Sr3Ag2Zn2P4 (strontium silver zinc phosphide) in P-3m1 by PBEsol → DOS within ~0.4 eV of EF 0.115 states/eV per atom
SnPt4Se10 in C2/m, at 3 GPa by MVS → DOS within ~0.4 eV of EF 0.145 states/eV per atom
HfWSi2C4 in P3m1, P3m1-type order, 40% pairs of dissimilar atoms by LAK → DOS within ~0.4 eV of EF 0.301 states/eV per atom
CoPtAgAl3 intermetallic in I4/mmm by PBEsol → DOS within ~0.4 eV of EF 0.401 states/eV per atom, spin polarization ratio near the Fermi energy -11.68 %, modulus of rigidity (Hill average) 46.10 GPa, VRH Young's modulus 125.3 GPa, C11 234.2 GPa, C12 78.28 GPa
Sc6Zn6SnPb2 intermetallic in C2/m by r²SCAN → DOS within ~0.4 eV of EF 0.683 states/eV per atom
Sn6Ge7Pb3 in Pm, at 1 GPa by TASK → DOS within ~0.4 eV of EF 0.126 states/eV per atom
Rh3Ni3Ru2Al8 intermetallic in P4/mmm, +0.5% biaxial strain parallel to (001) by r²SCAN → DOS within ~0.4 eV of EF 0.329 states/eV per atom, ΔE vs. the undeformed cell 0.727 meV per atom, half-trace of the in-plane stress tensor (compression negative) 1.704 GPa
ordered La2Zn0.5Cd0.5As4 in I-42m by PBEsol → DOS within ~0.4 eV of EF 0.262 states/eV per atom
Ru2Cu7Al3 intermetallic in I-4m2, +3% (001) biaxial strain, out-of-plane dimension fixed by BEEF-vdW → DOS within ~0.4 eV of EF 0.467 states/eV per atom, spin polarization ratio near the Fermi energy -6.98 %, maximum spin magnetic moment on a single atom 0.401 μB
VSSe in Cm, no spin by rev-vdW-DF2 → DOS within ~0.4 eV of EF 0.756 states/eV per atom, ΔE with respect to the FM-initialized state 11.40 meV per V atom
Li2MgNi3H9 (lithium magnesium nickel hydride) in P-3m1, -3% biaxial strain parallel to (0001) by TM → DOS within ~0.4 eV of EF 0.136 states/eV per atom
Rh2Ni12CuAg intermetallic in Cmmm by PBEsol → DOS within ~0.4 eV of EF 1.485 states/eV per atom, spin polarization ratio near the Fermi energy -48.64 %, maximum spin magnetic moment on a single atom 0.663 μB
Mn2CoPd9 intermetallic in P4/mmm by PBEsol → DOS within ~0.4 eV of EF 1.075 states/eV per atom, spin polarization ratio near the Fermi energy -16.71 %, maximum spin magnetic moment on a single atom 3.828 μB
ordered MnAu5Al0.5In0.5 in I4/mmm, spin-paired calculation by r²SCAN → DOS within ~0.4 eV of EF 1.147 states/eV per atom, energy difference ΔE with respect to the ferromagnetically initialised state 3495 meV per Mn atom
Y6CAs2S3 in C2/m, at the lattice parameters of Y6CP2S3 by vdW-DF-C09 → DOS within ~0.4 eV of EF 0.255 states/eV per atom
Ga5B3N7P in P3m1 by TM → DOS within ~0.4 eV of EF 0.104 states/eV per atom
Cu4Ag2Al9 intermetallic in P-1 by LDA → DOS within ~0.4 eV of EF 0.318 states/eV per atom
Ta3W2Mo intermetallic in Cmmm by optB88-vdW → DOS within ~0.4 eV of EF 0.710 states/eV per atom
Sc4CSeS2 in Imma, Imma order with 62% unlike pairs by PBEsol → DOS within ~0.4 eV of EF 0.330 states/eV per atom, modulus of rigidity (Hill average) 74.59 GPa, VRH Young's modulus 182.8 GPa, energy difference ΔE with respect to the Cmmm ordered configuration 73.50 meV per atom, Poisson's ratio (Hill) 0.225, vL (polycrystal) 7.101 km s⁻¹
SnSeO in P3m1 by TASK → DOS within ~0.4 eV of EF 0.147 states/eV per atom
TiTa2NbS8 (titanium tantalum niobium sulfide) in P2/m, +3.6% shear deformation between [100] and [001] by HISS → DOS within ~0.4 eV of EF 0.362 states/eV per atom
Cu4Al intermetallic in P213, +3% biaxial strain parallel to (001) by vdW-DF3-opt2 → DOS within ~0.4 eV of EF 0.284 states/eV per atom, half-trace of the in-plane stress tensor (compression negative) 3.894 GPa
Sc7Ni2Te2 in Imm2, +3% uniaxial strain along [100], other dimensions held by r²SCAN → DOS within ~0.4 eV of EF 0.875 states/eV per atom, ΔE vs. the undeformed cell 7.670 meV per atom, uniaxial stress (tension positive) 3.600 GPa
Ti3Nb3CN5 in P3m1 by r²SCAN+rVV10 → DOS within ~0.4 eV of EF 0.441 states/eV per atom
Co8Mn3FeGa4 in Pm-3m by r²SCAN → DOS within ~0.4 eV of EF 0.750 states/eV per atom, spin polarization ratio near the Fermi energy -9.53 %, maximum spin magnetic moment on a single atom 2.997 μB
V4NO in I41md, on the lattice of Ti4NO by optB86b-vdW → DOS within ~0.4 eV of EF 1.018 states/eV per atom
Zr4VMo5Ir2 intermetallic in Amm2 by r²SCAN → DOS within ~0.4 eV of EF 0.760 states/eV per atom
Fe3CoPd2Ni6 intermetallic in P4mm, +1.5% (110) biaxial strain, out-of-plane dimension fixed by HSE06 → DOS within ~0.4 eV of EF 0.289 states/eV per atom, spin polarization ratio near the Fermi energy -27.59 %, maximum spin magnetic moment on a single atom 3.584 μB
ordered In2.5Al0.5N2P in P3m1, -1% uniaxial deformation along [11-20] by PBEsol → DOS within ~0.4 eV of EF 0.106 states/eV per atom, ΔE vs. the undeformed cell 0.538 meV per atom, uniaxial stress (tension positive) -0.996 GPa
Mn4Pt2Pd2CoNi3 in I4mm by PBEsol → DOS within ~0.4 eV of EF 1.079 states/eV per atom, spin polarization ratio near the Fermi energy -4.49 %, maximum spin magnetic moment on a single atom 3.623 μB
ReMo3SSe7 in Pm by rev-vdW-DF2 → DOS within ~0.4 eV of EF 0.242 states/eV per atom
GeIn2S2Te2 in Pmm2, at 0.5 GPa by r²SCAN → DOS within ~0.4 eV of EF 0.261 states/eV per atom